Computed values

[DFT-LDA] (101) Ti3Ru2Pt surface (P4/mmm), slab thickness = 5.9 Å (remark: doubtful: it includes the strain energy of another functional's geometry): surface formation energy = 3.0 J m-2
[EAM (force field)] (0001) Cu4Al surface (P-3m1), slab thickness = 20.3 Å: surface formation energy = 1.3 J m-2
[SevenNet-l3i5 (machine-learned potential)] Mn2CoAl (P4mm), (110) surface, 4.0 Å film: surface formation energy = 1.8 J m-2
[r2SCAN+rVV10] (110) Sc2TiAs3 surface (I4/mmm), slab thickness = 10.6 Å (remark: doubtful: it includes the strain energy of another functional's geometry): surface formation energy = 0.8 J m-2
[WC] YZr5Zn6 (Immm), (001) surface, 14.1 Å film (remark: doubtful: it includes the strain energy of another functional's geometry): surface formation energy = 2.0 J m-2
[PBEsol+D3] (100) La2SnO5 surface (Pbam), slab thickness = 9.8 Å: surface formation energy = 1.2 J m-2
[PET-OMat-S (machine-learned potential)] (100) BaCa3Pd surface (I4mm), slab thickness = 5.7 Å: surface formation energy = 0.4 J m-2
[EAM (force field)] (11-20) PtPd2Au surface (C2/m), slab thickness = 8.3 Å: surface formation energy = 1.8 J m-2
[DFT-LDA] (110) Ni3Sn2Sb surface (Cmcm), slab thickness = 11.8 Å (remark: doubtful: it includes the strain energy of another functional's geometry): surface formation energy = 1.5 J m-2
[HSE06 hybrid DFT] (100) Ca2AsH surface (P4/nmm), slab thickness = 10.9 Å: surface formation energy = 0.6 J m-2
[PET-OMat-S (machine-learned potential)] (100) Cr4Fe5 surface (I4/mmm), slab thickness = 8.3 Å: surface formation energy = 2.9 J m-2
[vdW-DF-cx] (10-10) Y2Zn6Ge3 surface (P-62m), slab thickness = 6.5 Å (remark: doubtful: it includes the strain energy of another functional's geometry): surface formation energy = 1.4 J m-2
[HSE06 hybrid DFT] Ba4IrCuZn2 (P-6m2), (11-20) surface, 11.1 Å film (remark: doubtful: it includes the strain energy of another functional's geometry): surface formation energy = 0.5 J m-2
[MACE-MPA-0 (machine-learned potential)] (11-20) NiCuAl2 surface (R3m), slab thickness = 8.2 Å: surface formation energy = 1.2 J m-2
[MACE-MPA-0 (machine-learned potential)] RuCoNiAl (I-4m2), (100) surface, 7.2 Å film: surface formation energy = 2.3 J m-2
[r2SCAN+D3(BJ)] (110) RuRhAlSi surface (F-43m), slab thickness = 4.2 Å: surface formation energy = 2.4 J m-2
[HSE06 hybrid DFT] (001) PdTeI surface (P42/mmc), slab thickness = 8.4 Å (remark: doubtful: it includes the strain energy of another functional's geometry): surface formation energy = 0.2 J m-2
[r2SCAN+D3(BJ)-ATM] (100) Sc5SiTe4 surface (I4/m), slab thickness = 13.6 Å (remark: doubtful: it includes the strain energy of another functional's geometry): surface formation energy = 1.0 J m-2
[r2SCAN meta-GGA] (10-11) hcp aluminum surface, slab thickness = 15.3 Å: surface formation energy = 0.9 J m-2; vs lab value: Al (fcc, Fm-3m): mean surface energy 1.1 J/m²
[r2SCAN meta-GGA] (100) AuCd-type NbPt surface, slab thickness = 4.6 Å: surface formation energy = 2.2 J m-2
[SevenNet-0 (machine-learned potential)] (100) Y5SnSe4 surface (I4/m), slab thickness = 9.2 Å: surface formation energy = 0.7 J m-2
[DFT (PBEsol)] CoAgCu4 (P4mm), (110) surface, 7.3 Å film: surface formation energy = 1.7 J m-2
[HSE06 hybrid DFT] (100) ZrCoCu2 surface (I4/mmm), slab thickness = 3.6 Å (remark: doubtful: it includes the strain energy of another functional's geometry): surface formation energy = 1.9 J m-2
[DFT (PBEsol)] (101) PrCo2B2 surface (I4/mmm), slab thickness = 13.2 Å: surface formation energy = 2.6 J m-2
[r2SCAN meta-GGA] (010) Sr2ScBiO6 surface (P21/c), slab thickness = 8.7 Å: surface formation energy = 1.3 J m-2
[r2SCAN meta-GGA] (001) YNi2Zn4 surface (P42/mnm), slab thickness = 6.0 Å: surface formation energy = 1.5 J m-2
[DFT-LDA] MoCS (Cmc21), (010) surface, 10.1 Å film (remark: doubtful: it includes the strain energy of another functional's geometry): surface formation energy = 0.1 J m-2
[DFT-LDA] (110) ScIrBi surface (F-43m), slab thickness = 11.3 Å: surface formation energy = 1.4 J m-2
[r2SCAN+SOC] NbSiSb (P4/nmm), (100) surface, 5.4 Å film: surface formation energy = 1.8 J m-2
[rVV10] (001) NiCuTe surface (P4/nmm), slab thickness = 17.3 Å (remark: doubtful: it includes the strain energy of another functional's geometry): surface formation energy = 0.6 J m-2
[PET-MAD-S 1.6 (machine-learned potential)] Ag7Al3 (Pmm2), (110) surface, 7.1 Å film: surface formation energy = 0.8 J m-2
[DFT (PBEsol)] (110) HfZr4Zn surface (P4/mmm), slab thickness = 8.9 Å: surface formation energy = 1.7 J m-2